HSE06 + spin-orbit coupling gives electrons as charge carriers in PbCdOCl₂ (space group P2₁/c, #14) a Seebeck coefficient at 300 K (doping 1e+18 per cm³) of -529 μV/K, a Seebeck coefficient at 300 K (doping 1e+19 per cm³) of -333 μV/K, a Seebeck coefficient at 300 K (doping 1e+20 per cm³) of -159 μV/K and a Seebeck coefficient at 300 K (doping 1e+21 per cm³) of -67 μV/K.

r2SCAN predicts that PdAs2O6 (space group P-31m) (at 300 K) has a lattice thermal conductivity (a) of 25 W/(m K), a lattice thermal conductivity (b) of 25 W/(m K) and a lattice thermal conductivity (c) of 14 W/(m K).

r2SCAN+rVV10 predicts that CuMnInTe₃ (space group Cm, #8) has a magnetic moment of 0.0 μB per atom.

r2SCAN gives ZnAlON (space group Pca2₁, #29) (absolute temperature 600 K) a frequency below which heat is carried in 100 nm grains (50%) of 94 cm-1 and a frequency below which heat is carried in 100 nm grains (90%) of 325 cm-1.

r2SCAN predicts that VIrGe (space group F-43m, #216) has an electron Frohlich coupling of 0.178, an electron polaron binding of 6.4 meV, an electron polaron mass of 0.45 m_e, a hole Frohlich coupling of 0.249, a hole polaron binding of 9.0 meV and a hole polaron mass of 0.95 m_e.

r2SCAN + spin-orbit coupling predicts that CuNb₁₃O₃₃ (space group C2/m, #12) (remark: The undoped crystal's own electrons and holes change the coefficient by 10 μV/K or more up to 10¹⁹ per cm³ at 900 K, and the second set's often at heavier doping and lower temperature too. Those values, of which some even have their sign reversed, hang on the gap, and on giving electrons and holes the same relaxation time. r2SCAN usually makes a gap too narrow. HSE06 gives these bands a gap of 1.96 eV; The holes are so heavy that they may hop rather than move in bands, which the calculation assumes) has a undoped conductivity over relaxation time (600 K) of 0.00048 ×10¹⁸ per Ω m s and a undoped conductivity over relaxation time (900 K) of 0.015 ×10¹⁸ per Ω m s.

r2SCAN gives HfZrO4 (space group P21/c) a strongest infrared line of 267 cm-1, a strongest infrared line's intensity of 2606 km/mol, a total infrared intensity of 8410 km/mol and a highest polar longitudinal frequency of 738 cm-1.

r2SCAN predicts that kyanite-type Al₂GeO₅ has a rms displacement along one axis at 298 K (Al) of 0.058 Å, a rms displacement along one axis at 298 K (Ge) of 0.052 Å and a rms displacement along one axis at 298 K (O) of 0.064 Å.

r2SCAN gives UVSe3 (space group Pnma) (at 600 K) a frequency below which heat is carried in 100 nm grains (50%) of 48 cm-1 and a frequency below which heat is carried in 100 nm grains (90%) of 143 cm-1.

HSE06 + spin-orbit coupling gives electrons as charge carriers in BaSrO₂ (space group P4/mmm, #123) a Seebeck coefficient at 300 K (doping 1e+18 per cm³) of -506 μV/K, a Seebeck coefficient at 300 K (doping 1e+19 per cm³) of -311 μV/K, a Seebeck coefficient at 300 K (doping 1e+20 per cm³) of -138 μV/K and a Seebeck coefficient at 300 K (doping 1e+21 per cm³) of -35 μV/K.

r2SCAN+U gives MnVO(PO₄) (space group P-1, #2) (absolute temperature 600 K) a frequency below which heat is carried in 100 nm grains (50%) of 86 cm-1 and a frequency below which heat is carried in 100 nm grains (90%) of 268 cm-1.

HSE06 + spin-orbit coupling gives electrons in Na2PtC2 (space group P-3m1) a Seebeck coefficient at 300 K (doping 1e+18 per cm³) of -397 μV/K, a Seebeck coefficient at 300 K (doping 1e+19 per cm³) of -207 μV/K and a Seebeck coefficient at 300 K (doping 1e+20 per cm³) of -67 μV/K.

r2SCAN gives Pd₅AgP (space group P4/mmm, #123) a highest phonon frequency of 322 cm-1, a mean phonon frequency of 153 cm-1, a Debye temperature of the mean phonon frequency of 294 K, a widest phonon gap of 44 cm-1, a zero point energy of 28.5 meV/atom and an isochoric specific heat at 298 K of 0.247 J/(g K).

r2SCAN+rVV10 gives Ba₂TeSe₅ (space group Cm, #8) (absolute temperature 300 K) a median free path (heat carriers) of 16 nm, a median speed (heat carriers) of 1.8 km/s and a median lifetime (heat carriers) of 7.8 ps.

r2SCAN predicts that pyrochlore holmium stannate has a nearest neighbours (Sn–O) of 2.05 Å and a nearest neighbours (Ho–O) of 2.24 Å.

r2SCAN + spin-orbit coupling gives hole carriers in TlIn₃F₁₀ (space group Pmma, #51) (remark: The holes are so heavy that they may hop rather than move in bands, which the calculation assumes) a Seebeck coefficient at 300 K (doping 1e+18 per cm³) of 754 μV/K, a Seebeck coefficient at 300 K (doping 1e+19 per cm³) of 556 μV/K, a Seebeck coefficient at 300 K (doping 1e+20 per cm³) of 358 μV/K and a Seebeck coefficient at 300 K (doping 1e+21 per cm³) of 162 μV/K.